When the reaction HfCp(NMe2)3 → Hf(C5H5)(NMe2)2* + NMe2* (HfCp(NMe2)3 = (cyclopentadienyl)tris(dimethylamido)hafnium) at a full inhibitor layer of octylphosphonic acid (bound by OctPO3H2 → PC8H18O3* + ½ H2; 5.4 per nm²) on bare W(110) (1.48 nm² cell, gas at 10 Pa) is calculated with transition-state theory on optB88-vdW//r2SCAN+rVV10 (remark: not checked against measurements; a structure isn't fully relaxed; a surface atom is drawn up, over an unknown barrier; from a constrained structure, not a true saddle; its electronic state is in doubt; with estimated vibrations), the lg(k/s⁻¹) for the reaction starting from the adsorbed state, 250 °C is -123.7. When an In atom (bonded to 4 O at 2.02 to 2.09 Å) in reduced-density amorphous InGaZnO₄ (ρ = 4.75 g cm⁻³) (non-defective cell, melt-quench realization 7) is calculated with LAK on r2SCAN geometries (remark: such values missed their lab check, which had only other elements; a learned potential made the glass), the ¹¹⁵In nuclear quadrupole coupling constant (C_Q) is 358 MHz. We ran DFT (PBEsol) on a Zr interstitial in zincblende SiGe (ordered alloy, lowest-energy configuration along the migration path) (remark: not checked against measurements) and found that its V_rel (q = +1, EF = VBM) is 17.3 Å³ and its relaxation volume of the defect with charge +1, electron chemical potential at the CBM is 14.2 Å³. We ran ωB97X-D3(BJ) on the reactant complex of the gas-phase ligand exchange Rh(C2H4)2Cp + AlH3 → RhH(C2H4)2 + AlH2Cp (singlet spin state) and found that its interatomic distance R(Rh-C) for the bond cleaved during the reaction is 2.19 Å, its Mayer bond index of the Rh-C bond that the reaction cleaves is 2.09, its interatomic distance R(Al-H) for the bond cleaved during the reaction is 1.61 Å, its Mayer bond index of the Al-H bond that the reaction cleaves is 0.93, its Rh–H separation for the bond created by the reaction is 3.41 Å and its Mayer bond order of the Rh–H bond formed in the reaction is 0.02.